Computed values

Within PBEsol, harmonic, KMgAlP2 (C2/m) (element: K) is found to have a one-dimensional root mean square displacement of potassium atoms at 298 K (PBEsol) of 0.192 angstrom.